We ran HSE06 + Boltzmann transport with a constant mean free path on Rh₆MgAs₄ in P6̄m2, No. 187 (r2SCAN-relaxed structure) (remark: the same calculation in r2SCAN missed its lab check) and found that its apparent charge-carrier density from the modulus of the mean Hall constant at 295 K is 1.59 ×10²² cm⁻³ and its Hall mobility per nm of mean free path at 295 K is 1.61 cm²/Vs.

We ran HSE06 + Boltzmann transport with a constant mean free path on Nb₂CS MAX phase (r2SCAN-relaxed structure) (remark: the same calculation in r2SCAN missed its lab check; so anisotropic that a polycrystal's value can lie far from the mean) and found that its apparent charge-carrier density from the modulus of the mean Hall constant at 295 K is 6.69 ×10²² cm⁻³ and its Hall mobility per nm of mean free path at 295 K is 0.771 cm²/Vs.

When AlTa₄C₃ MAX phase (r2SCAN-relaxed structure) is calculated with r2SCAN+SOC + Boltzmann transport with a constant mean free path (remark: the same calculation in r2SCAN missed its lab check), the apparent charge-carrier density from the modulus of the mean Hall constant at 295 K is 1.23 ×10²² cm⁻³ and the Hall mobility per nm of mean free path at 295 K is 2.54 cm²/Vs.

We ran r2SCAN + Boltzmann transport with a constant mean free path on InNi₂Zr₂ in P4/mbm, No. 127 (r2SCAN-relaxed structure) (remark: this method missed its lab check; so anisotropic that a polycrystal's value can lie far from the mean) and found that its apparent charge-carrier density from the modulus of the mean Hall constant at 295 K is 1.69 ×10²² cm⁻³ and its Hall mobility per nm of mean free path at 295 K is 2.38 cm²/Vs.

When BaAu2In2 in Pnma (r2SCAN structure, axes b < a < c) is calculated with r2SCAN + Boltzmann transport with a constant mean free path (remark: this method missed its lab check; so anisotropic that a polycrystal's value can lie far from the mean), the apparent charge-carrier density from the modulus of the mean Hall constant at 295 K is 1.87 ×10²² cm⁻³ and the Hall mobility per nm of mean free path at 295 K is 1.67 cm²/Vs.

When NaCl-type tin antimonide (r2SCAN-relaxed structure) is calculated with PBEsol + Boltzmann transport with a constant mean free path (remark: the same calculation in r2SCAN missed its lab check; without dispersion, so weakly bound layers or chains may lie too far apart), the apparent charge-carrier density from the modulus of the mean Hall constant at 295 K is 24.6 ×10²² cm⁻³ and the Hall mobility per nm of mean free path at 295 K is 0.284 cm²/Vs.

We ran LAK + Boltzmann transport with a constant mean free path on SrZn5 in P6/mmm (r2SCAN structure) (remark: the same calculation in r2SCAN missed its lab check) and found that its apparent charge-carrier density from the modulus of the mean Hall constant at 295 K is 4.70 ×10²² cm⁻³ and its Hall mobility per nm of mean free path at 295 K is 1.06 cm²/Vs.

We ran LAK + Boltzmann transport with a constant mean free path on ZrIn2 in I41/amd (r2SCAN structure) (remark: the same calculation in r2SCAN missed its lab check) and found that its apparent charge-carrier density from the modulus of the mean Hall constant at 295 K is 1.65 ×10²² cm⁻³ and its Hall mobility per nm of mean free path at 295 K is 1.50 cm²/Vs.